Calculated properties

[r2SCAN+rVV10] isolated slab with 3 metal-atom layers built from bulk ferroelectric Pca21 HfO2 in the (010) orientation, c as the polar axis, unpassivated (remark: not checked against measurements; it may have no barrier to the lower form; only metastable): surface stress along the 5.04 Å cell edge (tensile positive) = -0.78 N/m, surface stress component perpendicular to the 5.04 Å axis (positive in tension) = -0.94 N/m, abs. shear surface stress (along the 5.04 Å cell axis) = 0.44 N/m